## TS2 structure for aqueous-phase Zr–O scission of Zr(OH)₂F-OZr(OH)₃ (a molecular model of ZrO₂) by the HF₂⁻ anion, 3 further explicit waters, etchant at 1 mol/L, a path on which the metal first binds the new group; at this point: Zr-F forms
ωB97M-V/SMD//B3LYP-D4 results
Zr-O Wiberg bond order (bond to the leaving group): 0.49
intrinsic atomic orbital charge on the central Zr: 1.83 e
intrinsic atomic orbital charge on the leaving O: -0.82 e
Zr-F Wiberg bond order (forming bond): 0.06

## the third intermediate in the aqueous cleavage of the Zr-O bond of Zr(OH)3-OZr(OH)3 (a cluster model of ZrO2) by HF2⁻ with NH4⁺, 3 further explicit waters, etchant at 1 mol/L, its parts already together, a path on which the metal first binds the new group; at this point: with the bond whole and a new group other than water on the metal
ωB97M-V/SMD//B3LYP-D4 results
Zr-O Wiberg bond order (bond to the leaving group): 0.41
intrinsic atomic orbital charge on the central Zr: 1.78 e
intrinsic atomic orbital charge on the leaving O: -0.83 e

## second transition state for Zr–O bond cleavage in Zr(OH)₂F-OZr(OH)₃ (ZrO₂ cluster model) by HCl in aqueous solution, 3 further explicit waters, etchant at 1 mol/L, its parts already together, a path on which the metal first binds the new group; at this point: Zr-O breaks
ωB97M-V/SMD//B3LYP-D4 results
Zr-O Wiberg bond order (bond to the leaving group): 0.04
intrinsic atomic orbital charge on the central Zr: 1.74 e
intrinsic atomic orbital charge on the leaving O: -0.81 e

## second transition state for Zr–O bond cleavage in Zr(OH)₃-OZr(OH)₃ (ZrO₂ cluster model) by HF in aqueous solution, 3 further explicit waters, etchant at 1 mol/L, a path on which the metal first binds the new group; at this point: Zr-O breaks
ωB97M-V/SMD//B3LYP-D4 results
Zr-O Wiberg bond order (bond to the leaving group): 0.05
intrinsic atomic orbital charge on the central Zr: 1.83 e
intrinsic atomic orbital charge on the leaving O: -0.85 e

## the third transition state in the aqueous cleavage of the Zr-O bond of Zr(OH)3-OZr(OH)3 (a cluster model of ZrO2) by HO2⁻ (keeping its O-O bond), 3 further explicit waters, etchant at 1 mol/L, a path on which the metal first binds the new group; at this point: Zr-O forms and H transfer
ωB97M-V/SMD//B3LYP-D4 results
Zr-O Wiberg bond order (bond to the leaving group): 1.02
intrinsic atomic orbital charge on the central Zr: 1.74 e
intrinsic atomic orbital charge on the leaving O: -0.85 e
Zr-O Wiberg bond order (forming bond): 0.08

## the intermediate in the aqueous cleavage of the Zr-O bond of Zr(OH)2F-OZr(OH)3 (a cluster model of ZrO2) by HCl, 3 further explicit waters, etchant at 1 mol/L, its parts already together, a path on which the metal first binds the new group; at this point: with the bond whole and a new group other than water on the metal
ωB97M-V/SMD//B3LYP-D4 results
Zr-O Wiberg bond order (bond to the leaving group): 0.44
intrinsic atomic orbital charge on the central Zr: 1.68 e
intrinsic atomic orbital charge on the leaving O: -0.83 e
Zr-Cl Wiberg bond order (new bond): 0.58

## first transition state encountered when HF and H₃O⁺ jointly cleave the Zr-O bond of Zr(OH)₂F-OZr(OH)₃ (a cluster representing ZrO₂) in aqueous solution, 3 further explicit waters, etchant at 1 mol/L, its parts already together, a path on which the metal first binds the new group; at this point: Zr-F forms
ωB97M-V/SMD//B3LYP-D4 results
Zr-O Wiberg bond order (bond to the leaving group): 0.81
intrinsic atomic orbital charge on the central Zr: 1.83 e
intrinsic atomic orbital charge on the leaving O: -0.80 e
Zr-F Wiberg bond order (forming bond): 0.07

## third transition state in the aqueous cleavage of the Zr-O bond of Zr(OH)3-OSi(OH)3 (a cluster model of a silicate of Zr) by H3PO4, 3 further explicit waters, etchant at 1 mol/L, a path on which the metal first binds the new group; at this point: Zr-O breaks
ωB97M-V/SMD//B3LYP-D4 results
Zr-O Wiberg bond order (bond to the leaving group): 0.06
intrinsic atomic orbital charge on the central Zr: 1.78 e
intrinsic atomic orbital charge on the leaving O: -0.91 e

## the fourth transition state in the aqueous cleavage of the Zr-O bond of Zr(OH)3-OZr(OH)3 (a cluster model of ZrO2) by H2PO4⁻, 3 further explicit waters, etchant at 1 mol/L, a path on which the metal first binds the new group; at this point: Zr-O breaks
ωB97M-V/SMD//B3LYP-D4 results
Zr-O Wiberg bond order (bond to the leaving group): 0.03
intrinsic atomic orbital charge on the central Zr: 1.76 e
intrinsic atomic orbital charge on the leaving O: -0.84 e

## the first intermediate in the aqueous cleavage of the Zr-O bond of Zr(OH)3-OZr(OH)3 (a cluster model of ZrO2) by two HF, 3 further explicit waters, etchant at 1 mol/L, its parts already together, a path on which the metal first binds the new group; at this point: with the bond whole and a new group other than water on the metal
ωB97M-V/SMD//B3LYP-D4 results
Zr-O Wiberg bond order (bond to the leaving group): 0.42
intrinsic atomic orbital charge on the central Zr: 1.78 e
intrinsic atomic orbital charge on the leaving O: -0.82 e
Zr-F Wiberg bond order (new bond): 0.61

## second intermediate in the aqueous cleavage of the Zr-O bond of Zr(OH)3-OZr(OH)3 (a cluster model of ZrO2) by H2O2 (keeping its O-O bond), 3 further explicit waters, etchant at 1 mol/L, a path on which the metal first binds the new group; at this point: with the bond whole and a new group other than water on the metal
ωB97M-V/SMD//B3LYP-D4 results
Zr-O Wiberg bond order (bond to the leaving group): 1.01
intrinsic atomic orbital charge on the central Zr: 1.71 e
intrinsic atomic orbital charge on the leaving O: -0.83 e

## third intermediate in the aqueous cleavage of the Zr-O bond of Zr(OH)3-OZr(OH)3 (a cluster model of ZrO2) by two HF, 3 further explicit waters, etchant at 1 mol/L, its parts already together, a path on which the metal first binds the new group; at this point: with the bond whole and a new group other than water on the metal
ωB97M-V/SMD//B3LYP-D4 results
Zr-O Wiberg bond order (bond to the leaving group): 0.19
intrinsic atomic orbital charge on the central Zr: 1.80 e
intrinsic atomic orbital charge on the leaving O: -0.69 e